{"compound": "Sn₇STe₆", "space_group": "R3̄m, No. 166", "method": "PET-OMAD-S (machine-learned potential)", "elastic stiffness c44 [GPa]": 43.80, "ν (Hill average)": 0.288, "longitudinal acoustic velocity (polycrystalline average) [km/s]": 3.395, "transverse elastic wave velocity in the polycrystal [km/s]": 1.851, "Debye temperature from elastic wave velocities [K]": 198.3}
{"compound": "PdNi₂Al", "space_group": "P4/mmm, No. 123", "method": "EAM (force field)", "elastic stiffness c44 [GPa]": 57.72, "ν (Hill average)": 0.341, "longitudinal acoustic velocity (polycrystalline average) [km/s]": 4.386, "transverse elastic wave velocity in the polycrystal [km/s]": 2.156, "Debye temperature from elastic wave velocities [K]": 302.4}
{"compound": "Ba₂HfS₂Te₂", "space_group": "I4/mmm, No. 139", "method": "PBEsol", "elastic stiffness c44 [GPa]": 13.22, "ν (Hill average)": 0.284, "longitudinal acoustic velocity (polycrystalline average) [km/s]": 3.750, "transverse elastic wave velocity in the polycrystal [km/s]": 2.059, "Debye temperature from elastic wave velocities [K]": 219.5}
{"compound": "BaBi", "space_group": "P-6m2", "method": "SG4", "elastic stiffness c44 [GPa]": 17.30, "ν (Hill average)": 0.297, "longitudinal acoustic velocity (polycrystalline average) [km/s]": 2.645, "transverse elastic wave velocity in the polycrystal [km/s]": 1.420, "Debye temperature from elastic wave velocities [K]": 134.0}
{"compound": "Ga₃Al₄Sb₇", "space_group": "I4̄m2, No. 119", "method": "PET-MAD-S 1.6+D3(BJ) (machine-learned potential)", "elastic stiffness c44 [GPa]": 35.90, "ν (Hill average)": 0.278, "H_V (empirical estimate) [GPa]": 4.097, "longitudinal acoustic velocity (polycrystalline average) [km/s]": 4.280, "transverse elastic wave velocity in the polycrystal [km/s]": 2.374, "Debye temperature from elastic wave velocities [K]": 256.8}
{"compound": "RhNi₃", "space_group": "I4/mmm, No. 139", "method": "HSE06", "remark": "doubtful: the cell isn't fully relaxed", "elastic stiffness c44 [GPa]": -23.38, "maximum site-projected spin moment [Bohr magnetons]": 1.190}
{"compound": "NaBaLaI6", "space_group": "P3", "method": "MACE-MPA-0 (machine-learned potential)", "elastic stiffness c44 [GPa]": 14.86, "ν (Hill average)": 0.300, "longitudinal acoustic velocity (polycrystalline average) [km/s]": 2.619, "transverse elastic wave velocity in the polycrystal [km/s]": 1.399, "Debye temperature from elastic wave velocities [K]": 137.2}
{"compound": "PtPdNi₄", "space_group": "F4̄3m, No. 216", "method": "PBEsol", "elastic stiffness c44 [GPa]": 95.09, "maximum site-projected spin moment [Bohr magnetons]": 0.693, "ν (Hill average)": 0.336, "longitudinal acoustic velocity (polycrystalline average) [km/s]": 5.233, "transverse elastic wave velocity in the polycrystal [km/s]": 2.599, "Debye temperature from elastic wave velocities [K]": 380.2}
{"compound": "CsRb3S2", "space_group": "P-4m2", "method": "SevenNet-l3i5 (machine-learned potential)", "elastic stiffness c44 [GPa]": 3.71, "ν (Hill average)": 0.327, "longitudinal acoustic velocity (polycrystalline average) [km/s]": 2.715, "transverse elastic wave velocity in the polycrystal [km/s]": 1.376, "Debye temperature from elastic wave velocities [K]": 131.9}
{"compound": "Li2ScO6Cl", "space_group": "R-3", "method": "MACE-MPA-0 (machine-learned potential)", "elastic stiffness c44 [GPa]": 81.39, "ν (Hill average)": 0.249, "longitudinal acoustic velocity (polycrystalline average) [km/s]": 7.995, "transverse elastic wave velocity in the polycrystal [km/s]": 4.620, "Debye temperature from elastic wave velocities [K]": 713.9}
{"compound": "CdHg2Zn2Se5", "space_group": "R3m", "method": "PET-OMAD-S (machine-learned potential)", "elastic stiffness c44 [GPa]": 16.04, "ν (Hill average)": 0.352, "longitudinal acoustic velocity (polycrystalline average) [km/s]": 3.425, "transverse elastic wave velocity in the polycrystal [km/s]": 1.638, "Debye temperature from elastic wave velocities [K]": 185.1}
{"compound": "Sc₃In₂GaN₆", "space_group": "P3m1, No. 156", "method": "PET-OMat-S (machine-learned potential)", "elastic stiffness c44 [GPa]": 51.01, "ν (Hill average)": 0.328, "longitudinal acoustic velocity (polycrystalline average) [km/s]": 6.375, "transverse elastic wave velocity in the polycrystal [km/s]": 3.223, "Debye temperature from elastic wave velocities [K]": 440.0}
{"compound": "ZnTiPt₆", "space_group": "P4/mmm, No. 123", "method": "SevenNet-0 (machine-learned potential)", "elastic stiffness c44 [GPa]": 53.74, "ν (Hill average)": 0.397, "longitudinal acoustic velocity (polycrystalline average) [km/s]": 3.957, "transverse elastic wave velocity in the polycrystal [km/s]": 1.639, "Debye temperature from elastic wave velocities [K]": 222.0}
{"compound": "Li₂PdH₆", "space_group": "Fm3̄m, No. 225", "method": "PBEsol", "elastic stiffness c44 [GPa]": 30.57, "ν (Hill average)": 0.186, "longitudinal acoustic velocity (polycrystalline average) [km/s]": 4.800, "transverse elastic wave velocity in the polycrystal [km/s]": 2.982, "Debye temperature from elastic wave velocities [K]": 493.0}
{"compound": "InGeAsS", "space_group": "P3m1, No. 156", "method": "PET-OMAD-S+D3(BJ) (machine-learned potential)", "elastic stiffness c44 [GPa]": 20.59, "ν (Hill average)": 0.244}
{"compound": "Ta₂W₂CN₃", "space_group": "P3m1, No. 156", "method": "MACE-MPA-0 (machine-learned potential)", "elastic stiffness c44 [GPa]": 84.78, "ν (Hill average)": 0.341, "longitudinal acoustic velocity (polycrystalline average) [km/s]": 5.782, "transverse elastic wave velocity in the polycrystal [km/s]": 2.838, "Debye temperature from elastic wave velocities [K]": 432.8}
{"compound": "ordered InP₀.₂As₀.₄Sb₀.₄", "space_group": "R3m, No. 160", "method": "PET-MAD-S 1.6 (machine-learned potential)", "elastic stiffness c44 [GPa]": 21.18, "ν (Hill average)": 0.302, "H_V (empirical estimate) [GPa]": 3.530, "longitudinal acoustic velocity (polycrystalline average) [km/s]": 3.886, "transverse elastic wave velocity in the polycrystal [km/s]": 2.068, "Debye temperature from elastic wave velocities [K]": 220.6}
{"compound": "HfPdCuIn", "space_group": "F4̄3m, No. 216", "method": "HSE06", "elastic stiffness c44 [GPa]": 81.24, "ν (Hill average)": 0.351}
{"compound": "AlP3", "space_group": "R-3m", "method": "GFN1-xTB (tight binding)", "elastic stiffness c44 [GPa]": 59.39, "ν (Hill average)": 0.235, "longitudinal acoustic velocity (polycrystalline average) [km/s]": 7.256, "transverse elastic wave velocity in the polycrystal [km/s]": 4.272, "Debye temperature from elastic wave velocities [K]": 553.6}
{"compound": "ordered HgS₀.₂₅Se₀.₂₅Te₀.₅", "space_group": "P4̄2m, No. 111", "method": "PET-MAD-S 1.6 (machine-learned potential)", "elastic stiffness c44 [GPa]": 18.22, "ν (Hill average)": 0.370, "longitudinal acoustic velocity (polycrystalline average) [km/s]": 2.805, "transverse elastic wave velocity in the polycrystal [km/s]": 1.272, "Debye temperature from elastic wave velocities [K]": 135.1}
{"compound": "Mg₃VRh₄", "space_group": "P4/mmm, No. 123", "method": "MACE-MPA-0 (machine-learned potential)", "elastic stiffness c44 [GPa]": 73.21, "ν (Hill average)": 0.299, "longitudinal acoustic velocity (polycrystalline average) [km/s]": 5.363, "transverse elastic wave velocity in the polycrystal [km/s]": 2.870, "Debye temperature from elastic wave velocities [K]": 390.1}
{"compound": "BaRh₂Zn", "space_group": "R3̄m, No. 166", "method": "PET-OMAD-S (machine-learned potential)", "elastic stiffness c44 [GPa]": 10.29, "ν (Hill average)": 0.319}
{"compound": "ordered CdS₀.₂Se₀.₈", "space_group": "I4̄, No. 82", "method": "Stillinger-Weber (force field)", "elastic stiffness c44 [GPa]": 37.71, "ν (Hill average)": 0.249, "longitudinal acoustic velocity (polycrystalline average) [km/s]": 4.213, "transverse elastic wave velocity in the polycrystal [km/s]": 2.434, "Debye temperature from elastic wave velocities [K]": 267.9}
{"compound": "ordered Hf₀.₅Ti₁.₅SiC₃", "space_group": "P3m1, No. 156", "method": "PET-OMat-S (machine-learned potential)", "elastic stiffness c44 [GPa]": 32.53, "ν (Hill average)": 0.345, "longitudinal acoustic velocity (polycrystalline average) [km/s]": 7.028, "transverse elastic wave velocity in the polycrystal [km/s]": 3.422, "Debye temperature from elastic wave velocities [K]": 489.1}
{"compound": "L12 ZrIr3", "space_group": "Pm-3m", "method": "PBEsol", "elastic stiffness c44 [GPa]": 219.9, "ν (Hill average)": 0.265, "longitudinal acoustic velocity (polycrystalline average) [km/s]": 5.340, "transverse elastic wave velocity in the polycrystal [km/s]": 3.021, "Debye temperature from elastic wave velocities [K]": 403.8}
{"compound": "MgCr₂SnO₆", "space_group": "R3, No. 146", "method": "MACE-MPA-0 (machine-learned potential)", "elastic stiffness c44 [GPa]": 93.14, "ν (Hill average)": 0.295, "longitudinal acoustic velocity (polycrystalline average) [km/s]": 7.561, "transverse elastic wave velocity in the polycrystal [km/s]": 4.076, "Debye temperature from elastic wave velocities [K]": 610.7}
{"compound": "ScZn₂SbS₆", "space_group": "R3, No. 146", "method": "MACE-MPA-0 (machine-learned potential)", "elastic stiffness c44 [GPa]": 12.99, "frequency of the highest optical mode at Γ in the computed cell [cm-1]": 297.3, "ν (Hill average)": 0.391, "longitudinal acoustic velocity (polycrystalline average) [km/s]": 4.927, "transverse elastic wave velocity in the polycrystal [km/s]": 2.082, "Debye temperature from elastic wave velocities [K]": 256.9}
{"compound": "Cs₂ZnF₄", "space_group": "I4/mmm, No. 139", "method": "PET-MAD-S 1.6 (machine-learned potential)", "elastic stiffness c44 [GPa]": 9.50, "ν (Hill average)": 0.309, "longitudinal acoustic velocity (polycrystalline average) [km/s]": 3.339, "transverse elastic wave velocity in the polycrystal [km/s]": 1.755, "Debye temperature from elastic wave velocities [K]": 219.6}
{"compound": "Ga₂AlP₂As", "space_group": "I4̄m2, No. 119", "method": "GFN1-xTB (tight binding)", "elastic stiffness c44 [GPa]": 43.38, "ν (Hill average)": 0.275, "H_V (empirical estimate) [GPa]": 5.223, "longitudinal acoustic velocity (polycrystalline average) [km/s]": 5.461, "transverse elastic wave velocity in the polycrystal [km/s]": 3.041, "Debye temperature from elastic wave velocities [K]": 357.4}
{"compound": "Sc₆TaO₁₂", "space_group": "R3̄, No. 148", "method": "PBEsol", "elastic stiffness c44 [GPa]": 69.83, "ν (Hill average)": 0.322, "longitudinal acoustic velocity (polycrystalline average) [km/s]": 7.215, "transverse elastic wave velocity in the polycrystal [km/s]": 3.699, "Debye temperature from elastic wave velocities [K]": 550.3}
{"compound": "ordered In₀.₁₂₅Ga₀.₁₂₅Al₀.₇₅N", "space_group": "P3m1, No. 156", "method": "PET-MAD-S 1.6 (machine-learned potential)", "elastic stiffness c44 [GPa]": 93.50, "ν (Hill average)": 0.255, "H_V (empirical estimate) [GPa]": 16.19, "longitudinal acoustic velocity (polycrystalline average) [km/s]": 8.744, "transverse elastic wave velocity in the polycrystal [km/s]": 5.013, "Debye temperature from elastic wave velocities [K]": 742.1}
{"compound": "LaTi₂CoPd", "space_group": "I4mm, No. 107", "method": "MACE-MPA-0 (machine-learned potential)", "elastic stiffness c44 [GPa]": 20.06, "ν (Hill average)": 0.386, "longitudinal acoustic velocity (polycrystalline average) [km/s]": 4.178, "transverse elastic wave velocity in the polycrystal [km/s]": 1.798, "Debye temperature from elastic wave velocities [K]": 224.8}